pentamolybdenum trisilicide (Mo5Si3) [I4/mcm], molybdenum vacancy (V(Mo)), site symmetry m.., multiplicity 16 | r²SCAN + dilute-defect thermodynamics (remark: this method missed its lab check on diffusion in compounds) | effective defect formation energy E_f,eff from the local Arrhenius slope of concentration at 300 °C, stoichiometric compound 1.87 eV | Arrhenius formation energy at 300 °C in Mo-rich material (0.2 at.% excess Mo) 2.30 eV | Arrhenius formation energy at 300 °C in Si-rich material (0.2 at.% excess Si) 1.24 eV
nickel disilicide (NiSi2) [Fm-3m], nickel interstitial (Ni(i)), non-split, open-site interstitial, lowest E_f of those found | r²SCAN + dilute-defect thermodynamics (remark: not checked against measurements; which defect holds an off-stoichiometry is unsure) | effective defect formation energy E_f,eff from the local Arrhenius slope of concentration at 300 °C, stoichiometric compound 2.89 eV | Arrhenius formation energy at 300 °C in Ni-rich material (0.2 at.% excess Ni) 1.99 eV | Arrhenius formation energy at 300 °C in Si-rich material (0.2 at.% excess Si) 3.48 eV
Cu3Al [Pmmn], copper vacancy (V(Cu)), m.. site, 4 equivalent positions per conventional cell, b axis longer than a | PBEsol + dilute-defect thermodynamics (remark: the same calculation in r2SCAN missed its lab check on diffusion in compounds) | effective defect formation energy E_f,eff from the local Arrhenius slope of concentration at 300 °C, stoichiometric compound 1.07 eV | Arrhenius formation energy at 300 °C in Al-rich material (0.2 at.% excess Al) 0.98 eV | Arrhenius formation energy at 300 °C in Cu-rich material (0.2 at.% excess Cu) 1.17 eV
yttrium monosilicide (YSi) [Cmcm], silicon vacancy (V(Si)) | PBEsol + dilute-defect thermodynamics (remark: the same calculation in r2SCAN missed its lab check on diffusion in compounds) | effective defect formation energy E_f,eff from the local Arrhenius slope of concentration at 300 °C, stoichiometric compound 2.30 eV | Arrhenius formation energy at 300 °C in Si-rich material (0.2 at.% excess Si) 3.56 eV | Arrhenius formation energy at 300 °C in Y-rich material (0.2 at.% excess Y) 0.00 eV
Rh2Si [Pnma], rhodium interstitial (Rh(i)), non-split, open-site interstitial, lowest E_f of those found | RPBE + dilute-defect thermodynamics (remark: not checked against measurements) | effective defect formation energy E_f,eff from the local Arrhenius slope of concentration at 300 °C, stoichiometric compound 3.81 eV | Arrhenius formation energy at 300 °C in Rh-rich material (0.2 at.% excess Rh) 3.36 eV | Arrhenius formation energy at 300 °C in Si-rich material (0.2 at.% excess Si) 4.65 eV
Re2Al [I4/mmm], interstitial Re, in an open site, not as a dumbbell, lowest such form found | PBEsol + dilute-defect thermodynamics (remark: not checked against measurements) | effective defect formation energy E_f,eff from the local Arrhenius slope of concentration at 300 °C, stoichiometric compound 8.19 eV | Arrhenius formation energy at 300 °C in Al-rich material (0.2 at.% excess Al) 8.66 eV | Arrhenius formation energy at 300 °C in Re-rich material (0.2 at.% excess Re) 7.72 eV
cobalt monosilicide (CoSi) [P213], silicon antisite on the cobalt site paired with cobalt interstitial, lowest-energy structure identified | r²SCAN + dilute-defect thermodynamics (remark: not checked against measurements) | effective defect formation energy E_f,eff from the local Arrhenius slope of concentration at 300 °C, stoichiometric compound 6.43 eV | Arrhenius formation energy at 300 °C in Co-rich material (0.2 at.% excess Co) 6.98 eV | Arrhenius formation energy at 300 °C in Si-rich material (0.2 at.% excess Si) 5.33 eV
Zr3Al [Pm-3m], aluminum interstitial (Al(i)), non-split, open-site interstitial, lowest E_f of those found | r²SCAN + dilute-defect thermodynamics (remark: not checked against measurements) | effective defect formation energy E_f,eff from the local Arrhenius slope of concentration at 300 °C, stoichiometric compound 3.84 eV | Arrhenius formation energy at 300 °C in Al-rich material (0.2 at.% excess Al) 3.20 eV | Arrhenius formation energy at 300 °C in Zr-rich material (0.2 at.% excess Zr) 4.49 eV